First-principles data

Ti6PdSn (space group Pm-3)
functional: SG4
electronic DOS in a window of about ±0.4 eV centered on the Fermi energy: 1.256 states/eV per atom